Simulation summary

We ran PBEsol on the (010) surface of RbKRe4As4 (C2/m) (7.9 Å film) and found that its work function is 4.19 eV. We ran PBE on the neutral aluminum vacancy in MoSi2-type OsAl2 (biaxially strained by -1.6% in the (001) plane, cell of 27 atoms) and found that its calculated widest gap near the Fermi level is 0.224 eV and its calculated gap between filled and empty levels is 0.000 eV. When orthorhombic FeCo2Sn3 (Pmma) is calculated with PBEsol (remark: doubtful: it includes the strain energy of another functional's geometry), the formation energy is -0.11 eV per atom. We ran LDA on a two-dimensional (2D) nanosheet of monoclinic TaMoS4 (Pm) (thickness of 2 layers) and found that its density of states within about 0.2 eV of the Fermi level is 0.450 states/eV per atom. We ran r²SCAN on a (010)-oriented surface of orthorhombic Ta2O5 (Cmmm) (slab thickness = 6.5 Å) and found that its ionization potential is 5.88 eV. When a palladium substitutional on iridium in cubic IrSi (P213) (1 out of 16) is calculated with PBE, the calculated gap between filled and empty levels is 0.000 eV. When AuCu3Sn4 (Cmce) is calculated with LAK (remark: doubtful: it includes the strain energy of another functional's geometry), the formation energy is 0.12 eV per atom. We ran PBEsol on a (001) film of TiSi (about 10 Å thick, with Pt for the outermost Si) and found that its density of states within about 0.2 eV of the Fermi level is 0.985 states/eV per atom and its largest spin moment on one atom is 0.000 μB. We ran PBE on beta-Sn3N4 (P63/m) and found that its lattice constant a is 8.941 Å and its lattice constant c is 3.471 Å. When neutral hydrogen at an interstitial site in trigonal ScInAlN3 (P3m1) (supercell size: 24 atoms, reference: pure elements) is calculated with PET-OMat-S+D3(BJ) (machine-learned potential), the formation energy is 1.48 eV. When the (111) surface of vacancy-ordered double perovskite Rb2WCl6 (Fm-3m) (11.4 Å film) is calculated with r²SCAN+rVV10 (remark: doubtful: it includes the strain energy of another functional's geometry), the surface energy is 0.19 J/m². When a (11-20)-oriented surface of 2H-AlP (slab thickness = 13.5 Å) is calculated with PBEsol, the surface energy is 0.91 J/m². When a (0001)-oriented surface of ilmenite CdSnO3 (R-3) (slab thickness = 9.9 Å) is calculated with LDA, the calculated band gap is 1.73 eV. As measured, bulk CdSnO3 (ilmenite, R-3) has a band gap of 3.07 eV. When a bromine substitutional on sulfur (next to 3 Al and 1 Ga) in triclinic GaAlS3 (P-1) (1 out of 18) is calculated with PBE (remark: doubtful: the moment doesn't fit the electron count, so bands are partly filled on this k-mesh), the net spin moment of the cell is 0.665 μB and the largest spin moment on one atom is 0.151 μB. We ran HSE06 on a (010)-oriented surface of monoclinic Li2CoTiO4 (C2/m) (slab thickness = 5.9 Å) and found that its largest spin moment on one atom is 2.595 μB. We ran LDA on rhombohedral CsPt2Se3 (R-3m) (remark: doubtful: it includes the strain energy of another functional's geometry) and found that its formation energy is -0.65 eV per atom. When monoclinic Ag2AlGaO2Se2 (Pm) is calculated with LDA, the density of states within about 0.4 eV of the Fermi level is 0.238 states/eV per atom. When a (110)-oriented surface of orthorhombic ordered SnS1.5Te0.5 (Imm2) (slab thickness = 10.9 Å) is calculated with PBEsol, the electron affinity is 5.26 eV. We ran LDA+U on cubic BaCaZrTiO6 (F-43m) and found that its mean electron effective mass is 0.57 electron masses. When a (11-20)-oriented surface of hexagonal NiFe (P-6m2) (slab thickness = 8.6 Å) is calculated with PBE, the density of states within about 0.2 eV of the Fermi level is 0.870 states/eV per atom and the largest spin moment on one atom is 3.062 μB. We ran PBEsol on a (110)-oriented surface of cubic ScTaRu2 (Fm-3m) (slab thickness = 11.1 Å) and found that its surface energy is 2.61 J/m². We ran PBE on a sulfur substitutional on arsenic in rhombohedral SrCu4As2 (R-3m) (doped with 12.5% sulfur) and found that its density of states within about 0.4 eV of the Fermi level is 0.234 states/eV per atom. We ran LAK on a two-dimensional (2D) nanosheet of triclinic MnSb2F12 (P-1) (1 layer thick) and found that its largest spin moment on one atom is 4.624 μB. We ran MACE-MPA-0+D3(BJ) (machine-learned potential) on TaNbP2 (Pc) and found that its volume is 15.1 Å³ per atom.